Computed values

zinc-blende GaP in F-43m, As on Ga's site | DD-RSH-CAM | (2+/+) charge transition level above the VBM: 0.80 eV | (2+/+) charge transition level below the CBM: 1.51 eV | (+/0) charge transition level above the VBM: 1.21 eV | (+/0) charge transition level below the CBM: 1.10 eV | (0/-) charge transition level above the VBM: 2.19 eV | (0/-) charge transition level below the CBM: 0.12 eV
the gas-phase dissociation AlF2I → AlF2 + I | PBE0-D3(BJ)//ωB97X-D3(BJ) (remark: not checked against measurements) | bond dissociation energy at 0 K: 3.40 eV
thermal atomic layer deposition of RhAl from RhCl3, followed by Al(CH3)3 and then H2, on the mixed Al/Rh-terminated RhAl(110) surface, doses: 10 Pa for 2 s then 100 Pa for 10 s then 100 Pa for 10 s, with 5 s purges | a mean-field microkinetic model on RPBE//rev-vdW-DF2 (worse than guessing on published processes) (remark: this model missed its lab check; growth from the precursor alone may be false; saturation is unsure, as dense layers rebuild the surface; self-limited growth, off the film's composition) | net number of Al atoms deposited per unit area per cycle at 100 °C: 0.00 atoms/nm² | net number of Rh atoms deposited per unit area per cycle at 100 °C: 4.5 atoms/nm²
thermal ALD of CoSi on Co/Si-terminated CoSi(100) from Co(acac)3, then SiH2Cl2, doses: 10 Pa for 2 s then 100 Pa for 10 s, with 5 s purges, acac: acetylacetonate | a mean-field microkinetic model on rev-vdW-DF2 (worse than guessing on published processes) (remark: this model missed its lab check; the model has no sink for the precursor's carbon, so any that stays limits growth; some by-products' volatility is assumed; no growth of CoSi, with solid C favoured; that may be false, as this functional puts deposition too far uphill) | net number of Co atoms deposited per unit area per cycle at 200 °C: 0.00 atoms/nm² | net number of Si atoms deposited per unit area per cycle at 200 °C: 0.00 atoms/nm² | net number of Co atoms deposited per unit area per cycle at 300 °C: 0.00 atoms/nm² | net number of Si atoms deposited per unit area per cycle at 300 °C: 0.00 atoms/nm² | net number of Co atoms deposited per unit area per cycle at 400 °C: 0.031 atoms/nm² | net number of Si atoms deposited per unit area per cycle at 400 °C: 0.062 atoms/nm²
4H-SiC in P63mc, vacancy of Si, 4H polytype, charge -3, spin 1/2, on the quasi-cubic site of Si, about Cs symmetry, nucleus: C with 4 Si at 1.88 to 1.91 Å, 2.91 Å from the atom with the most spin, mean of 2 alike | r²SCAN on HSE06 geometries | Voronoi spin population of the atom: 0.040 electrons
cation-codoped polar orthorhombic ZrO2 containing Lu (3.12% of cation sites) and Ta (3.12% of cation sites), cell relaxed to zero stress, single Zr30LuTaO64 SQS, all units switched together through Pbcm, oxygen penetrating the cation planes | r²SCAN+rVV10 | saddle-point volume per cation site: 33.04 Å^3 | calculated band gap Eg (at the transition state): 4.23 eV
adsorbate-free Rh(111), C atom (in C4H13NSi2; bonded to 3 H and Si; one of 4 alike) of reacted SiMe3(NHSiMe3) (split into C4H13NSi2 (on Rh) and 2 × CH3 (on Rh)), adsorption density 1.01 nm⁻² | r²SCAN ΔSCF on r²SCAN+rVV10 geometries (remark: its lab check passed, but had no case like this; other products may be lower; the hole is probably overscreened in this small cell) | C 1s binding energy (referenced to the Fermi level, calibrated to one measured line): 284.28 eV
gas-phase oxidative addition RhCp(CO) + HI → RhHCpI(CO) | ωB97M-V//ωB97X-D3(BJ) (remark: this method missed its lab check on transition metals' reaction enthalpies) | molar reaction enthalpy ΔrH at T = 298 K: -206.5 kJ/mol | ΔG of reaction at 100 °C and 1 bar: -148.6 kJ/mol | ΔG of reaction at 200 °C and 1 bar: -132.6 kJ/mol | ΔG of reaction at 300 °C and 1 bar: -116.5 kJ/mol | ΔG of reaction at 400 °C and 1 bar: -100.5 kJ/mol
Si(100)-(2×1), with one H on each dimer atom, then modified (H replaced by Cl: 0.8 per nm²), recoil ejection of Cl from the surface, kick along the outward normal to the Cl atom, which has 1 Cl-Si bond to the surface and is outermost, 1.18 nm² cell at 0 K, one trajectory after a recoil of 5.013 eV | r²SCAN molecular dynamics | maximum restoring force on the Cl atom: 2.50 eV/Å | upward displacement of the Cl atom at maximum force: 0.60 Å | polar ejection angle θ as the Cl clears the surface: 20 ° | E∥ of Cl as it clears the surface: 0.08 eV | kinetic energy in the slab upon escape of the chlorine atom: 0.28 eV | largest slab-atom displacement at the moment the ejected Cl comes clear: 0.29 Å
adsorbate-free Ir(111), O atom (in O2; bonded to O, and to Ir of the surface) of reacted O3 (split into O2 (on Ir) and O (on Ir)), adsorption density 0.98 nm⁻² | RPBE ΔSCF on r²SCAN+rVV10 geometries (remark: not checked against measurements; other products may be lower) | change in O 1s binding energy from that of O bonded to O in O3 vapour, after adding the surface's pre-adsorption work function: -5.72 eV
amorphous HfO2 with 6.7 OH per nm², H2O adsorbed on a full inhibitor layer of butylphosphonic acid (bound by BuPO3H2 + OH* → PC4H10O3* + H2O; 3.3 per nm²), 1.19 nm² cell | transition-state theory on optB88-vdW//r²SCAN+rVV10 (remark: r2SCAN+rVV10 missed its lab check on layers' densities and losses; includes a rearrangement of the surface; one patch of a glass that a learned potential made) | Arrhenius parameter Ea of molecular desorption at 250 °C: 0.73 eV | common logarithm of k_des in s⁻¹ for the molecularly adsorbed species leaving intact at 150 °C: 8.4 | common logarithm of k_des in s⁻¹ for the molecularly adsorbed species leaving intact at 250 °C: 10.1 | common logarithm of k_des in s⁻¹ for the molecularly adsorbed species leaving intact at 350 °C: 11.2 | common logarithm of k_des in s⁻¹ for the molecularly adsorbed species leaving intact at 450 °C: 12.0
gas-phase dissociative ionization e⁻ + GeEtCl3 → GeCl3⁺ + C2H5 + 2 e⁻ | ωB97M-V//ωB97X-D3(BJ) (remark: not checked against measurements) | thermodynamic threshold (T = 0 K): 11.72 eV
amorphous In-Ga-Zn oxide (In:Ga:Zn = 1:3:2), In atom (bonded to 5 O; 2.97 Å from the defect) at an O vacancy (charge +2; the missing O was bonded to 2 In and 1 Ga; nearest metals Ga at 2.0 Å, Ga at 2.4 Å, In at 2.4 Å, In at 3.0 Å and Ga at 3.0 Å) | HSE06 on r²SCAN geometries (remark: such values missed their lab check, which had only other elements; a learned potential made the glass; includes a lasting rearrangement of the glass) | indium-115 quadrupolar coupling C_Q: -199 MHz
InGaZnO4 in the amorphous state, Zn atom (bonded to 4 O at 1.88 to 2.01 Å), defect-free, melt-quenched sample 2 | r²SCAN (remark: such values missed their lab check; a learned potential made the glass) | QCC C_Q for Zn-67: 19.7 MHz | EFG asymmetry parameter η: 0.53
BaNi2P4 in Immm, No. 71, relaxed using the r2SCAN functional, a the shortest axis and c the longest | r²SCAN + spin-orbit coupling | average Fermi velocity: 5.73 ×10⁵ m/s
hexagonal lanthana, C_O center, charge q = -2, host site O (CN 6, d(O–La) = 2.73 Å) | r²SCAN | average net Bader charge of 6 lanthanum atoms at a distance of 2.7 Å from the defect centre: 1.98 e | average net Bader charge of 6 oxygen atoms at a distance of 3.2 Å from the defect centre: -1.36 e | average net Bader charge of 3 oxygen atoms at a distance of 4.0 Å from the defect centre: -1.44 e
rock-salt magnesium oxide, F_O center, charge state +1, free-carrier scattering neglected, defect concentration 1 × 10²⁰ cm⁻³ | PBEsol (partly with r²SCAN force constants) + T-matrix and Boltzmann transport (remark: the same calculation in r2SCAN missed its lab check on dopants that give free carriers; the defect's scattering is probably a little low) | lattice thermal conductivity suppression (1 − κL/κL,0) at 300 K: 9.2 % | thermal resistivity increment ΔW (300 K): 1.9 m K/kW
clean (100) surface of tungsten, one impact of a neutral 25 eV He atom, 0° off-normal, 0 K slab, initial line of flight 1.29 and 1.64 Å from two W atoms of the top layer, depth z positive into the slab from the outermost host atom | r²SCAN molecular dynamics (remark: one trajectory, not a mean) | E_kin of the slab at 0.4 fs: 0.00 eV | E_kin of the slab at 2.3 fs: 0.00 eV | E_kin of the slab at 4.1 fs: 0.00 eV | E_kin of the slab at 6 fs: 0.00 eV | E_kin of the slab at 8 fs: 0.01 eV | E_kin of the slab at 10.2 fs: 0.07 eV
cyclo[C(CH2CH3)(SiCl2)CHCHCHCH] adsorbate on the Ni-terminated δ-Ni2Si(100) facet (axes b < a < c) | rev-vdW-DF2 | d(Si_ads–Ni_surf), shortest: 2.25 Å | shortest Si_ads–Si_surf distance: 2.91 Å | d(Cl_ads–Ni_surf), shortest: 2.29 Å | d(C_ads–Ni_surf), shortest: 2.05 Å | longest C-C bond length in the adsorbate: 1.57 Å | adsorbate C–Si bond length: 1.93 Å
the aqueous cleavage of the Sn-O bond of Sn(OH)2F-OSn(OH)3 (a cluster model of SnO2) by water, 3 further explicit waters, in pure water, hydrolysis | PBE0-D3(BJ)/SMD//B3LYP-D4 (remark: this method missed its lab check; the metal has fewer neighbors than in many solids, so may react far more easily than its film; the metal may hold too few waters; ωB97M-V's barriers on metals are below measured ones; forms with a further bridge, which can be much lower, were left out) | ΔG‡(25 °C, largest rise from reactants or any earlier minimum): 39.2 kJ/mol | log10 k (Eyring, per bond, k in s⁻¹, 25 °C, pure water): 5.9
GeSi3 in P-4m2, No. 115, Cr_i center, ordered alloy | HSE (remark: a lower state may be missing; a less sure level; may be too deep; less sure for a partly filled d or f shell; this method missed its lab check) | (+/0) charge transition level above the VBM: 0.91 eV | (+/0) charge transition level below the CBM: 0.01 eV
gas-phase dissociative ionization e⁻ + SiH3(iPr-amd) → SiH3⁺ + iPr-amd + 2 e⁻, iPr-amd: N,N'-diisopropylacetamidinato | PBE0-D3(BJ)//ωB97X-D3(BJ) (remark: not checked against measurements) | thermodynamic threshold (T = 0 K): 11.94 eV
a free-standing (001) film of 6 cation layers cut from polar orthorhombic (Pca21) HfO2, polar axis c, 1×2 cell, with 2 × (OH⁻ added on the positive face and H⁺ added on the negative face), doped with 1 Si for Hf per 52 Å² cell, dopants in the outermost cation layer at the polarization's negative face | PBEsol on r²SCAN+rVV10 geometries (remark: not checked against measurements; includes a lasting rearrangement of the host; sensitive to the arrangement of H) | dopant-induced shift in the vacuum-level step ΔE_vac (P+ surface minus P− surface): -1.42 eV
CH2 + O → CH + OH reaction with all species adsorbed on Pt(111) | rev-vdW-DF2 (remark: this method missed its lab check) | ETS − EIS, with the reactants adsorbed separately as the initial state: 1.37 eV